DFT results

At the DFT (r2SCAN) level, the Cu2MgIn2S5(312) surface [Cm] shows a surface energy γ of 0.6 J m⁻².
According to DFT (r2SCAN), the (113) surface of CrNi6Cu [P4/mmm] has a surface energy γ of 2.4 J m⁻².